{"compound": "vacancy on the Ga site near the interface of SiO2 on both polar surfaces of Al0.25Ga0.75N", "system": "3.9 Å into the Al0.25Ga0.75N from interface 2, the N face, (000-1), of Al0.25Ga0.75N against SiO2, at a site bonded to 4 N, Fermi level at the VBM of Al0.25Ga0.75N, against α-Ga", "method": "HISS", "remark": "one site in one model; the defect moves or rebonds away from this site; includes a wider rearrangement of the stack; not converged with the cell's size; a hybrid's energy for a metal is a doubtful reference; not checked against measurements", "formation energy (q = +4) [eV]": 2.74}
{"compound": "Cl loss from RuCl₄* to give RuCl₃* and Cl* on the Al-terminated (100) facet of RuAl already carrying 16.7 H adatoms per nm²", "system": "1.07 nm² cell", "method": "r²SCAN+rVV10//rev-vdW-DF2", "remark": "the same calculation in rev-vdW-DF2 missed its lab check on clean surfaces' barriers; the layer rearranges into a higher form than its reference, and a lower one may exist; any barrier to entering the layer is left out; may be bound too weakly, as this method favours another spin", "ETS − E(gas-phase reactant) [eV]": -6.83}
{"compound": "a bilayer of HfSSe (S-Hf-Se from the bottom) on SnS2 midway between AbC AcB and AbC BaC stacking", "system": "sites lettered from the bottom, anions in capitals, strained to a common lattice", "method": "r²SCAN+rVV10", "remark": "not checked against measurements", "total energy minus that of the AbC AcB-stacked structure [meV per unit cell]": 8.40, "vertical distance between the nearest atomic planes of adjacent layers [Å]": 3.182, "electrostatic potential step Δφ across the slab (vacuum above minus below) [mV]": -37.0}
{"compound": "diamond cubic Si", "space_group": "Fd-3m", "system": "Sn on Si's site next to interstitial Cu, net spin 0 μB at charge +1 and 1 μB at charge 0", "method": "HISS", "remark": "depends on the cell's size; such values missed their lab check", "Franck–Condon relaxation energy in charge state +1 after a vertical transition from charge state 0 [eV]": 0.01, "Huang–Rhys factor S for relaxation in charge state +1 from the geometry of charge state 0": 0.24, "ħΩ (charge +1, +1/0 configuration coordinate) [meV]": 33, "Franck–Condon relaxation energy in charge state 0 after a vertical transition from charge state +1 [eV]": 0.01, "Huang–Rhys factor S for relaxation in charge state 0 from the geometry of charge state +1": 0.24, "ħΩ (charge 0, +1/0 configuration coordinate) [meV]": 32}